Simulation summary

- Y3CoGa3 [C2/m]: r2SCAN meta-GGA shear elastic modulus 46.4 GPa, E-modulus 115 GPa, negative ratio of transverse to axial strain 0.24, density 5.88 g/cm3, modulus of hydrostatic compression 74.0 GPa, universal anisotropy index A^U 0.14
- magnesium hexafluorogermanate [R-3]: r2SCAN meta-GGA shear elastic modulus 39.9 GPa, E-modulus 83.5 GPa, negative ratio of transverse to axial strain 0.05, density 3.68 g/cm3, modulus of hydrostatic compression 25.3 GPa, universal anisotropy index A^U 2.7
- C12H8Ag2N4 [C2/c]: r2SCAN+rVV10 shear elastic modulus 12.6 GPa, E-modulus 34.0 GPa, negative ratio of transverse to axial strain 0.35, density 2.70 g/cm3, modulus of hydrostatic compression 23.6 GPa, universal anisotropy index A^U 7.3
- FeRh4ZnGa2 [P4/mmm]: r2SCAN meta-GGA shear elastic modulus 99.4 GPa, E-modulus 258 GPa, negative ratio of transverse to axial strain 0.30, density 10.4 g/cm3, modulus of hydrostatic compression 214 GPa, universal anisotropy index A^U 0.14
- Ba4Bi2O [P21/m]: r2SCAN+rVV10 shear elastic modulus 14.3 GPa, E-modulus 35.5 GPa, negative ratio of transverse to axial strain 0.24, density 5.99 g/cm3, modulus of hydrostatic compression 20.8 GPa, universal anisotropy index A^U 1.8
- La5Al2Sb [I4/mcm]: r2SCAN meta-GGA shear elastic modulus 19.2 GPa, E-modulus 50.6 GPa, negative ratio of transverse to axial strain 0.32, density 5.71 g/cm3, modulus of hydrostatic compression 44.6 GPa, universal anisotropy index A^U 1.7
- Y2Pt2O7 [Fd-3m]: r2SCAN meta-GGA shear elastic modulus 103 GPa, E-modulus 266 GPa, negative ratio of transverse to axial strain 0.29, density 8.55 g/cm3, modulus of hydrostatic compression 212 GPa, universal anisotropy index A^U 0.04
- Mn3O4F2 [P21/c]: r2SCAN+U shear elastic modulus 66.0 GPa, E-modulus 173 GPa, negative ratio of transverse to axial strain 0.31, density 4.68 g/cm3, modulus of hydrostatic compression 147 GPa, universal anisotropy index A^U 1.7
- Pd5Zn4Al [P4/mmm]: r2SCAN meta-GGA shear elastic modulus 51.2 GPa, E-modulus 139 GPa, negative ratio of transverse to axial strain 0.36, density 9.74 g/cm3, modulus of hydrostatic compression 161 GPa, universal anisotropy index A^U 2.3
- Sc3CoAu2 [P4/mmm]: r2SCAN meta-GGA shear elastic modulus 45.7 GPa, E-modulus 120 GPa, negative ratio of transverse to axial strain 0.32, density 8.95 g/cm3, modulus of hydrostatic compression 110 GPa, universal anisotropy index A^U 0.25
- CoNiAs4 [P2/m]: r2SCAN meta-GGA shear elastic modulus 86.5 GPa, E-modulus 213 GPa, negative ratio of transverse to axial strain 0.23, density 7.29 g/cm3, modulus of hydrostatic compression 132 GPa, universal anisotropy index A^U 1.1
- ZrNb2B6 [P6/mmm]: r2SCAN meta-GGA shear elastic modulus 219 GPa, E-modulus 520 GPa, negative ratio of transverse to axial strain 0.19, density 6.60 g/cm3, modulus of hydrostatic compression 276 GPa, universal anisotropy index A^U 0.26
- Sc8P3Te4S [R-3m]: r2SCAN meta-GGA shear elastic modulus 56.2 GPa, E-modulus 137 GPa, negative ratio of transverse to axial strain 0.22, density 4.74 g/cm3, modulus of hydrostatic compression 82.9 GPa, universal anisotropy index A^U 0.37
- LaCu2In2 [I4/mmm]: r2SCAN meta-GGA shear elastic modulus 35.5 GPa, E-modulus 92.7 GPa, negative ratio of transverse to axial strain 0.31, density 7.71 g/cm3, modulus of hydrostatic compression 80.0 GPa, universal anisotropy index A^U 0.45
- jarosite (KFe3(SO4)2(OH)6): r2SCAN+U shear elastic modulus 39.6 GPa, E-modulus 95.4 GPa, negative ratio of transverse to axial strain 0.20, density 3.12 g/cm3, modulus of hydrostatic compression 48.8 GPa, universal anisotropy index A^U 0.63; vs lab value: density = 3.09 g/cm³ (jarosite)
- CaRuCuSi2 [I-4m2]: r2SCAN meta-GGA shear elastic modulus 63.9 GPa, E-modulus 162 GPa, negative ratio of transverse to axial strain 0.27, density 5.31 g/cm3, modulus of hydrostatic compression 116 GPa, universal anisotropy index A^U 0.21
- KTe3O6F [R-3]: r2SCAN meta-GGA shear elastic modulus 16.3 GPa, E-modulus 42.3 GPa, negative ratio of transverse to axial strain 0.30, density 4.89 g/cm3, modulus of hydrostatic compression 28.1 GPa, universal anisotropy index A^U 2.3
- trimanganese tetroxide [I41/amd]: r2SCAN+U shear elastic modulus 49.5 GPa, E-modulus 133 GPa, negative ratio of transverse to axial strain 0.34, density 4.80 g/cm3, modulus of hydrostatic compression 140 GPa, universal anisotropy index A^U 1.1; vs lab value: density = 4.84 g/cm³ (hausmannite (alpha)), bulk modulus = 137 GPa (hausmannite, powder, isothermal, K' assumed 4, diamond anvil cell XRD)
- HfZr2N3 [P-3m1]: r2SCAN meta-GGA shear elastic modulus 159 GPa, E-modulus 397 GPa, negative ratio of transverse to axial strain 0.25, density 9.36 g/cm3, modulus of hydrostatic compression 268 GPa, universal anisotropy index A^U 0.43
- Sr3Ni4Cu4 [I-43m]: r2SCAN meta-GGA shear elastic modulus 34.8 GPa, E-modulus 90.4 GPa, negative ratio of transverse to axial strain 0.30, density 6.19 g/cm3, modulus of hydrostatic compression 75.2 GPa, universal anisotropy index A^U 0.04
- Gd8Sn3O8 [C2/m]: r2SCAN meta-GGA shear elastic modulus 45.2 GPa, E-modulus 116 GPa, negative ratio of transverse to axial strain 0.29, density 7.72 g/cm3, modulus of hydrostatic compression 90.5 GPa, universal anisotropy index A^U 0.04
- antipolar orthorhombic zirconium oxide: r2SCAN meta-GGA shear elastic modulus 95.0 GPa, E-modulus 247 GPa, negative ratio of transverse to axial strain 0.30, density 5.77 g/cm3, modulus of hydrostatic compression 203 GPa, universal anisotropy index A^U 0.47; vs lab value: bulk modulus = 220 GPa (high-pressure orthorhombic-I, powder, isothermal, zero-pressure value from 10-25 GPa data, derivative assumed 5, static compression); ZrO2 (monoclinic, P21/c): shear modulus = 97 GPa (polycrystal, extrapolated to zero porosity), Poisson's ratio = 0.3 (ceramic); ZrO2 (phase not stated): Young's modulus = 200 GPa (ceramic, in tension), density = 5.75 g/cm³ (293 K)
- thallium metal [P63/mmc]: r2SCAN meta-GGA shear elastic modulus 5.6 GPa, E-modulus 15.8 GPa, negative ratio of transverse to axial strain 0.42, density 11.3 g/cm3, modulus of hydrostatic compression 31.7 GPa, universal anisotropy index A^U 1.4; vs lab value: shear modulus = 2.8 GPa (hexagonal), Young's modulus = 7.9 GPa, Poisson's ratio = 0.45 (α-Tl, hcp), density = 11.85 g/cm³ (hcp, 298 K), bulk modulus = 37.53 GPa (isothermal)
- Nb2PdTe6 [C2/m]: r2SCAN+rVV10 shear elastic modulus 16.9 GPa, E-modulus 43.2 GPa, negative ratio of transverse to axial strain 0.28, density 7.15 g/cm3, modulus of hydrostatic compression 29.3 GPa, universal anisotropy index A^U 2.2